| formula | symmetry | theory | result |
|---|---|---|---|
| BaPbHf<sub>2</sub>(BO<sub>3</sub>)<sub>4</sub> | R-3, no. 148 | r2SCAN | formation energy -2.97 eV per atom |
| LaBi<sub>2</sub>Al<sub>5</sub>S<sub>12</sub> | I4<sub>1</sub>/acd, no. 142 | r2SCAN | magnetic moment 0.00 μB per atom |